DFT results

Task: estimate the transition-state theory on r2SCAN+rVV10 result for the reaction SnH3* → SnH* + H2(g) (elimination from an adsorbed fragment; the group's H leaves with one of its own H atoms) at the two atoms of one dimer (Ge-SnH3 and Ge-H) on Si(001)-(2×1) with all other surface sites capped by H (surface supercell of 2.36 nm²) (remark: not checked against measurements; a higher saddle may lie on the way; the surface rearranged as it relaxed).
Answer: log10 of the rate constant in s⁻¹ at 400 °C 3.2, log10 of the rate constant in s⁻¹ at 600 °C 5.4, log10 of the rate constant in s⁻¹ at 800 °C 6.7 and log10 of the rate constant in s⁻¹ at 1000 °C 7.7

Q: What does transition-state theory on ωB97M-V//r2SCAN+rVV10 with a CCSD(T) cluster correction give for the reaction O-H* + SiMe3(NHSiMe3) → O-SiMe3* + SiMe3(NH2) (first ligand exchange) on α-cristobalite SiO2(101) surface with a single-silanol density of 4.9 nm⁻² (surface supercell of 1.63 nm²) (remark: r2SCAN+rVV10 missed its lab check on barriers)?
A: The log10 of the surface reaction rate constant in s⁻¹, starting from the adsorbed state, at 100 °C is 0.4, the log10 of the surface reaction rate constant in s⁻¹, starting from the adsorbed state, at 200 °C is 2.9, the log10 of the surface reaction rate constant in s⁻¹, starting from the adsorbed state, at 300 °C is 4.5 and the log10 of the surface reaction rate constant in s⁻¹, starting from the adsorbed state, at 400 °C is 5.6.

Task: estimate the transition-state theory on HSE06-D3(BJ)//r2SCAN+rVV10 result for the reaction SiH2Cl* → SiHCl* + H* (decomposition of an adsorbed fragment; the group's H moves to a surface Si atom that is two bonds from its site, and its Si atom bonds to a surface Si atom that is two bonds from its site) at the two atoms of one dimer (Si-SiH2Cl and Si-Cl) on otherwise clean Si(001)-2×1, strained by −3.0% in its plane (2.22 nm² cell) (remark: r2SCAN+rVV10 missed its lab check on barriers; a state with two lone dangling bonds may have a lower, spin-polarized form; the saddle may be that of another motion).
Answer: log10 of the rate constant in s⁻¹ at 400 °C 3.5, log10 of the rate constant in s⁻¹ at 600 °C 5.6, log10 of the rate constant in s⁻¹ at 800 °C 6.8 and log10 of the rate constant in s⁻¹ at 1000 °C 7.7

Task: estimate the transition-state theory on HSE06-D3(BJ)//r2SCAN+rVV10 result for the reaction O-H* + HfCl4 → O-HfCl3* + HCl (first ligand exchange) on β-Si3N4 (0001) surface with OH and NH densities of 6.0 and 6.0 nm⁻², respectively (surface supercell of 1.50 nm²) (remark: r2SCAN+rVV10 missed its lab check on barriers; a lower path may exist; the products lie above the transition state).
Answer: log10 of the surface reaction rate constant in s⁻¹, starting from the adsorbed state, at 400 °C 3.4

Task: estimate the transition-state theory on ωB97M-V//r2SCAN+rVV10 result for the reaction MoO2Cl2 → MoO2Cl* + Cl* (dissociative adsorption) on bare anatase TiO2 (101) slab (surface supercell of 1.16 nm²) (remark: r2SCAN+rVV10 missed its lab check on barriers; a lower path may exist).
Answer: log10 of the surface reaction rate constant in s⁻¹, starting from the adsorbed state, at 100 °C 7.6, log10 of the surface reaction rate constant in s⁻¹, starting from the adsorbed state, at 200 °C 8.6, log10 of the surface reaction rate constant in s⁻¹, starting from the adsorbed state, at 300 °C 9.3 and log10 of the surface reaction rate constant in s⁻¹, starting from the adsorbed state, at 400 °C 9.8

Task: estimate the transition-state theory on r2SCAN+rVV10 result for the reaction SiH2Cl2(g) → SiH2Cl* + Cl* (dissociative adsorption) at the two atoms of one dimer (bare Si and bare Si) on Si(001)-(2×1) with H on the surrounding sites and one Ga atom in the nearest non-bonded equivalent top-layer site (Ga with no H attached, in-plane cell area 2.36 nm2) (remark: this method missed its lab check on barriers).
Answer: log10 of the surface reaction rate constant in s⁻¹, starting from the adsorbed state, at 800 °C 11.3 and log10 of the surface reaction rate constant in s⁻¹, starting from the adsorbed state, at 1000 °C 11.3

Q: What does transition-state theory on rev-vdW-DF2//r2SCAN+rVV10 give for the reaction O-H* + Hf(NMe2)4 → O-Hf(NMe2)3* + HNMe2 (first ligand exchange) on bixbyite In2O3(111) with a bridging hydroxyl coverage of 3.4 OH/nm² (surface supercell of 1.78 nm²) (remark: r2SCAN+rVV10 missed its lab check on barriers; a barrierless path may exist; a lower path may exist; the products lie above the transition state)?
A: The log10 of the surface reaction rate constant in s⁻¹, starting from the adsorbed state, at 100 °C is 11.9 and the log10 of the surface reaction rate constant in s⁻¹, starting from the adsorbed state, at 200 °C is 12.1.